DFT results

HSE03 gives Hf2Ti2CrN4 (Cm) (remark: doubtful: it includes the strain energy of another functional's geometry) a ΔE_mix vs. I4/m Ti4CrN4 and I4/m Hf4CrN4 of 30.38 meV/atom.